Q: What does PET-MAD-S 1.6 (machine-learned potential) give for ordered Sn2.5Ge0.5C2 in No. 82?
A: The formation energy is 0.72 eV/atom.

Task: estimate the PET-OMat-S (machine-learned potential) result for Fe8Co2SnSi in I4/mmm.
Answer: elastic constant C44 93.81 GPa, Poisson's ratio (Hill average) 0.292, longitudinal speed of sound in a polycrystal 5.558 km/s, transverse speed of sound in a polycrystal 3.014 km/s and elastic Debye temperature 437.0 K

Q: What does r2SCAN+SOC give for LaYSc2Au4Ga4 in C2/m?
A: The density of states within about 0.4 eV of the Fermi level is 0.428 states/eV per atom.

Task: estimate the LDA result for MgCd2STe2 in No. 5 (remark: doubtful).
Answer: formation energy -0.51 eV/atom

Q: What does HSE06 give for In2Ga3BAs6 in No. 25 (remark: doubtful: it includes the strain energy of another functional's geometry)?
A: The formation energy is -0.22 eV/atom.

Q: What does HSE06 give for ThTeF2 in Pmmn (-2.4% uniaxial strain along [001])?
A: The volume is 19.2 Å³/atom.

Task: estimate the HSE06 result for Ag2CO3 (silver(I) carbonate) in No. 11 (+1.5% shear, axes [001] and [010]) (remark: without LO-TO splitting).
Answer: highest zone-center phonon frequency 1561 cm-1

Q: What does MS1 give for ZrSb2 (zirconium diantimonide) in No. 129?
A: The density of states within about 0.2 eV of the Fermi level is 0.403 states/eV per atom.

Q: What does optB86b-vdW give for fergusonite LuNbO4 in C2/c (remark: doubtful: it includes the strain energy of another functional's geometry)?
A: The formation energy is -3.39 eV/atom.

Q: What does r2SCAN give for PdTl2F6 in Fm-3m (-0.75% uniaxial strain along [110])?
A: The energy relative to the unstrained cell is 0.062 meV/atom and the uniaxial stress, positive in tension is -0.155 GPa.

Task: estimate the LDA (VWN) result for Zr6AlGa2N3 in No. 12.
Answer: density of states within about 0.4 eV of the Fermi level 0.379 states/eV per atom

Q: What does r2SCAN+D4 give for In3AsS3 in No. 8 ([001] axis strained uniaxially by +1.5%)?
A: The energy relative to the unstrained cell is 0.962 meV/atom and the uniaxial stress, positive in tension is 0.742 GPa.